According to PBEsol on HSE06 geometries, a Ga vacancy with added H (charge 0; 1.5 Å into the amorphous InGa3Zn2O8 from the interface; nearest its centre are O at 1.0 Å, Zn at 1.2 Å and H at 1.7 Å) in a stack of a-Al2O3/a-InGa3Zn2O8 stack (remark: atoms' shifts narrowly missed their lab check; one small model of the interface; includes a wider rearrangement of the stack; atoms move off their sites) has an initial-state O 1s binding-energy shift caused by the defect (one atom 1.0 Å from the defect's centre) of 0.41 eV, an initial-state Zn 2p binding-energy shift caused by the defect (one atom 1.2 Å from the defect's centre) of -0.46 eV, an initial-state O 1s binding-energy shift caused by the defect (one atom 2.3 Å from the defect's centre) of -0.45 eV, an initial-state Ga 2p binding-energy shift caused by the defect (one atom 2.6 Å from the defect's centre) of 0.15 eV, an initial-state O 1s binding-energy shift caused by the defect (one atom 2.6 Å from the defect's centre) of 2.26 eV and an initial-state O 1s binding-energy shift caused by the defect (one atom 2.9 Å from the defect's centre) of -0.12 eV.